According to GLLB-SC, orthorhombic Mo3Se2Te6W (Pmm2) has a me* of 0.66 m_e.
According to PBE, monoclinic AlO14Sc2Si4Y (C2) (remark: doubtful) has a me* of 6.34 m_e.
According to AM05, a nanosheet of trigonal IPZr (P3m1) (1 layer) has a me* of 0.58 m_e.
At the PBEsol level, In2Al5GaAs8 (Imm2) shows a me* of 0.09 m_e.
According to LDA, monoclinic Cd2Hg2MgTe6Zn (C2) (remark: doubtful: the gap is so narrow that the bands may be inverted) has a me* of 0.03 m_e.
According to PBE, LaScTa2O8 (I-4) (remark: doubtful) has a me* of 2.53 m_e.
At the PBEsol+D3 level, triclinic AlGa10P12Sb (P1) (remark: doubtful: the gap is so narrow that the bands may be inverted) shows a me* of 0.55 m_e.
According to AM05, Ti2N2S (Cmc21) has a me* of 1.03 m_e.
At the PBE+D3(BJ) level, trigonal GaInSeTe (P3m1) (remark: doubtful: the gap is so narrow that the bands may be inverted) shows a me* of 0.06 m_e.
At the GLLB-SC level, a nanosheet of delta-GaSe (P6_3mc) (3 layers) shows a me* of 0.15 m_e.
At the PBE level, zabuyelite (CLi2O3) (C2/c) shows a me* of 1.86 m_e.
At the r2SCAN+D3(BJ) level, 1T-S2Sn shows a me* of 0.39 m_e.
At the PBEsol level, monoclinic GeO4Si (C2) shows a me* of 0.64 m_e.
At the GFN1-xTB (tight binding) level, monoclinic GeHfN8Si4 (Pm) (remark: doubtful) shows a me* of 7.68 m_e.
At the PBE level, orthorhombic InN2Sc (Pmmn) shows a me* of 0.24 m_e.
At the PBE level, monoclinic CLi2OS2 (Cc) shows a me* of 1.70 m_e.
At the PBE level, a sheet of WMoS4 (Cm) (1 layer) shows a me* of 0.38 m_e.
At the PBE+D3(BJ) level, monoclinic Cd2Mg2S3Se (Cm) shows a me* of 0.19 m_e.
At the PBEsol level, orthorhombic GeO8SnTi2 (Immm) shows a me* of 0.57 m_e.
At the LDA level, ScIn2Cu3O6 (C2/m) shows a me* of 0.62 m_e.
According to PBE+U, trigonal CdMnTe2 (P3m1) (remark: not the ground state) has a me* of 0.09 m_e.
According to revTPSS, a sheet of 3R-WS2 (R3m) (3 layers) has a me* of 0.30 m_e.
According to optB88-vdW, Cd3CoSe4 (Amm2) (remark: doubtful: the gap is so narrow that the bands may be inverted) has a me* of 2.79 m_e.
At the LDA level, orthorhombic Mg2S3SeZn2 (Pmm2) shows a me* of 0.18 m_e.
According to PBEsol, SnSiO4 (Pnc2) has a me* of 0.27 m_e.
At the PBE level, CsRb3Pt2Cl12 (P-4m2) (remark: doubtful) shows a me* of 0.90 m_e.
According to r2SCAN, trigonal BrCrLiP (P3m1) has a me* of 0.92 m_e.
According to optB88-vdW, a nanosheet of tetragonal CO2Ti2 (I-4m2) (2 layers) has a me* of 0.48 m_e.
At the PBE level, orthorhombic AlB2GaN4 (Amm2) shows a me* of 0.51 m_e.
At the PBEsol level, orthorhombic AgHgITe (Pmma) shows a me* of 0.28 m_e.
According to PBEsol, rhombohedral Al2LuO6Y (R3) has a me* of 0.44 m_e.
According to r2SCAN, tetragonal BrCs2I5Pb2 (I4/mmm) has a me* of 0.18 m_e.